Computed values

Task: estimate the HSE06 on r2SCAN+rVV10 geometries result for Ge-alloyed polar Pca2₁ Hf0.5Zr0.5O2 with Ge on 6.25% of cation sites (zero stress, one Hf15Zr15Ge2O64 SQS supercell, coherent switching, oxygen moving across the cation planes, Pbcm pathway) (remark: not checked against measurements).
Answer: switching barrier Eb 196.4 meV per formula unit

Q: What does DFT-LDA give for wurtzite-type AlN with scandium substituted on 25% of the cation sites (cell relaxed to zero stress, single Al36Sc12N48 SQS, all units switched together via the layered hexagonal phase) (remark: not checked against measurements)?
A: The switching barrier Eb is 79.8 meV per formula unit and the energy difference between the reversed and initial states at fixed dopant positions is 3.6 meV per formula unit.

Q: What does DFT (r2SCAN) give for wurtzite-type GaN with boron substituted on 12.5% of the cation sites (cell relaxed to zero stress, single Ga42B6N48 SQS, all units switched together via the layered hexagonal phase) (remark: not checked against measurements)?
A: The switching barrier Eb is 405.4 meV per formula unit and the energy difference between the reversed and initial states at fixed dopant positions is 1.2 meV per formula unit.

Q: What does DFT (PBEsol) give for polar Pca2₁ ZrO2 containing Sc on 6.25% of cation sites together with compensating O-site vacancies on 1.56% of O sites (ε = +2% (biaxial), (111) film, Zr30Sc2O63 SQS supercell, uniform P reversal, spacer and polar layers trading places) (remark: not checked against measurements)?
A: The switching barrier Eb is 18.0 meV per formula unit, the energy difference between the reversed and initial states at fixed dopant positions is 5.9 meV per formula unit and the spontaneous polarization Ps (half the switched charge along c) is 43.4 μC cm⁻².

Q: What does DFT (PBEsol) give for polar orthorhombic HfO2 (space group Pca2_1) with 12.5% of the cations replaced by Nb and 6.25% of the anions replaced by N (zero stress, one Hf28Nb4O60N4 SQS supercell, coherent switching, oxygen moving across the cation planes, Pbcm pathway) (remark: not checked against measurements)?
A: The switching barrier Eb is 151.5 meV per formula unit, the energy difference between the reversed and initial states at fixed dopant positions is 11.2 meV per formula unit and the spontaneous polarization Ps (half the switched charge along c) is 67.0 μC cm⁻².

Q: What does DFT (PBEsol) give for wurtzite GaN with Sc on 25% of the cation sites, with the dopants filling whole columns along c (stress-free, Ga36Sc12N48 cell, lowest unconstrained path found for polarization reversal in 48 formula units) (remark: not checked against measurements)?
A: The switching barrier Eb is 91.5 meV per formula unit.

Task: estimate the HSE06 on r2SCAN+rVV10 geometries result for lithium- and vanadium-codoped wurtzite AlN, with 4.17% and 4.17% of cation sites occupied, respectively (zero stress, single Al44Li2V2N48 SQS, lowest-energy unconstrained switching path found, 48 f.u. reversed) (remark: not checked against measurements).
Answer: switching barrier Eb 78.9 meV per formula unit

Task: estimate the HSE06 on r2SCAN+rVV10 geometries result for Pca21-phase ZrO2 with silicon on 6.25% of its cation sites and charge-uncompensated vacancies on 1.56% of its O sites (zero stress, one Zr30Si2O63 SQS supercell, coherent switching path through the t-phase) (remark: not checked against measurements; the path passes a structure below both polar states).
Answer: switching barrier Eb 20.6 meV per formula unit

Task: estimate the HSE06 on r2SCAN+rVV10 geometries result for polar orthorhombic (Pca21) HfO2 with Sn on 6.25% of the cation sites and uncompensated vacancies on 3.12% of the O sites (stress-free, one quasi-random Hf30Sn2O62 cell, uniform polarization reversal with the polar and spacer layers swapping roles) (remark: not checked against measurements; may be too low, as this method's own top may lie elsewhere; another path to the same state is lower).
Answer: switching barrier Eb 55.1 meV per formula unit

Task: estimate the DFT (r2SCAN) result for polar orthorhombic (Pca21) ZrO2 with Y on 12.5% of the cation sites and compensating vacancies on 3.12% of the O sites, with the dopants filling adjacent cation planes in turn, normal to the polar phase's a axis (stress-free, Zr28Y4O62 cell, uniform polarization reversal through the tetragonal structure) (remark: not checked against measurements; the polar phase is strongly distorted; includes an atom's hop to another site).
Answer: switching barrier Eb 16.6 meV per formula unit and energy difference between the reversed and initial states at fixed dopant positions 0.0 meV per formula unit

Q: What does r2SCAN+rVV10 give for wurtzite-type Ga0.75Sc0.25N with lanthanum substituted on 8.33% of the cation sites (cell relaxed to zero stress, single Ga32Sc12La4N48 SQS, all units switched together via the layered hexagonal phase) (remark: not checked against measurements)?
A: The switching barrier Eb is 257.1 meV per formula unit, the energy difference between the reversed and initial states at fixed dopant positions is 13.0 meV per formula unit and the spontaneous polarization Ps (half the switched charge along c) is 113.1 μC cm⁻².

Q: What does DFT-LDA give for wurtzite-type GaN with gadolinium substituted on 33.3% of the cation sites (cell relaxed to zero stress, single Ga32Gd16N48 SQS, all units switched together via the layered hexagonal phase) (remark: not checked against measurements)?
A: The switching barrier Eb is 262.7 meV per formula unit and the energy difference between the reversed and initial states at fixed dopant positions is 0.8 meV per formula unit.

Q: What does HSE06 on r2SCAN+rVV10 geometries give for polar orthorhombic (Pca21) HfO2 with Zr on 25% of the cation sites, with the dopants filling adjacent cation planes in turn, normal to the polar phase's b axis (stress-free, Hf24Zr8O64 cell, lowest unconstrained path found for polarization reversal in 32 formula units) (remark: not checked against measurements)?
A: The switching barrier Eb is 71.9 meV per formula unit.

Q: What does DFT (PBEsol) give for Ce-alloyed polar Pca2₁ Hf0.5Zr0.5O2 with Ce on 6.25% of cation sites (ε = -2% (biaxial), (111) film, Hf15Zr15Ce2O64 SQS supercell, uniform P reversal, spacer and polar layers trading places) (remark: not checked against measurements)?
A: The switching barrier Eb is 32.3 meV per formula unit, the energy difference between the reversed and initial states at fixed dopant positions is -1.0 meV per formula unit and the spontaneous polarization Ps (half the switched charge along c) is 54.1 μC cm⁻².

Q: What does r2SCAN+rVV10 give for wurtzite-type AlN with lutetium substituted on 16.7% of the cation sites (zero stress, single Al40Lu8N48 SQS, lowest-energy unconstrained switching path found, 48 f.u. reversed) (remark: not checked against measurements)?
A: The switching barrier Eb is 76.5 meV per formula unit.

Q: What does DFT (r2SCAN) give for Pca21-phase ZrO2 doped with 6.25% La and 3.12% Si (cation-site basis) and containing 1.56% compensating O vacancies (O-site basis) (zero stress, single Zr29La2SiO63 SQS, lowest-energy unconstrained switching path found, 32 f.u. reversed) (remark: not checked against measurements; its saddle is one of uniform reversal)?
A: The switching barrier Eb is 30.7 meV per formula unit.